First-principles data

When rhombohedral YZn2Al (R-3m) is calculated with hybrid DFT (HSE06), the density of states within about 0.2 eV of the Fermi energy is 0.409 states/eV per atom and the ⟨v_F⟩ is 7.728 10⁵ m/s.
When Ti3Mg2 (R-3m) is calculated with hybrid DFT (HSE06), the density of states within about 0.2 eV of the Fermi energy is 0.704 states/eV per atom, the DOS spin polarization near E_F is 4.35 % and the max. atomic spin moment m_s is 1.065 μB.